compound  space group  system  theory  ΔH<sub>f</sub> [eV/atom]
Cs2RbAsF6  Fm-3m  -  HSE  -2.5
trigonal Li<sub>2</sub>MgS<sub>2</sub>  P3m1, #156  -  HSE  -1.5
Li9Mg3Ge4  Pmm2  -  GGA-PBE  -0.3
orthorhombic TbCuGa  Pnma, #62  -  GGA-PBE  -0.5
monoclinic CsRbCuP  P2<sub>1</sub>/m, #11  -  r²SCAN  -0.4
monoclinic ScSb<sub>3</sub>F<sub>12</sub>  Cm, #8  -  r2SCAN+D3  -2.9
tetragonal LaFeRuSi<sub>2</sub>  I-4m2, #119  -  r²SCAN  -0.7
trigonal YHgTl  P-3m1, #164  -  r²SCAN  -0.4
rhombohedral FeGeF<sub>6</sub>  R-3, #148  -  r²SCAN  -2.6
rhombohedral HfAuAl  R3m, #160  -  r²SCAN  -0.6
orthorhombic Fe<sub>2</sub>O<sub>3</sub>(OH)  Pmc2<sub>1</sub>, #26  -  r2SCAN+rVV10  -1.4
cubic VMoCo<sub>2</sub>  Fm-3m, #225  -  r²SCAN  0.0
monoclinic AgTe<sub>2</sub>I  P2<sub>1</sub>/c, #14  -  r2SCAN+rVV10  -0.1
orthorhombic cobalt oxyhydroxide  Pnma, #62  spin-restricted  r2SCAN+U  -1.2
CuZnP  F-43m  -  r²SCAN  -0.1
Cr2BeP  P21/m  no spin  r²SCAN  -0.1
rhombohedral SnBrCl  R-3, #148  -  r2SCAN+rVV10  -1.0
monoclinic Cu<sub>2</sub>MnO<sub>5</sub>  Cc, #9  -  r2SCAN+U  -1.0
tetragonal RbMnBiTe  I4/mmm, #139  -  r²SCAN  -0.5
tetragonal Cu<sub>4</sub>TiSe<sub>4</sub>  I-42m, #121  -  r2SCAN+rVV10  -0.6
monoclinic NaLiSiO<sub>3</sub>  Cc, #9  -  HSE  -2.5
RbAl(SO4)2  P-3m1  -  r²SCAN  -2.0
rhombohedral Rb<sub>3</sub>LuBr<sub>6</sub>  R-3c, #167  -  r2SCAN+rVV10  -2.1
RuOF3  C2  -  r²SCAN  -1.7
trigonal ZrCu<sub>2</sub>As<sub>2</sub>  P-3m1, #164  -  r²SCAN  -0.6
trigonal NiAsO<sub>4</sub>  P3<sub>1</sub>21, #152  -  r2SCAN+U  -1.1
YAg2In  Fm-3m  -  GGA-PBE  -0.4
orthorhombic Ta<sub>2</sub>VO<sub>6</sub>  Pnnm, #58  -  r²SCAN  -2.9
Tl2P2S6  Immm  -  r2SCAN+rVV10  -0.4
trigonal NaAlS<sub>2</sub>  P-3m1, #164  -  r²SCAN  -1.4
rhombohedral ordered Zr<sub>0.5</sub>Ti<sub>0.5</sub>Ni<sub>3</sub>  R-3m, #166  -  r²SCAN  -0.4
tetragonal Sc<sub>2</sub>Rh<sub>2</sub>Ge  I4/mmm, #139  -  r²SCAN  -0.4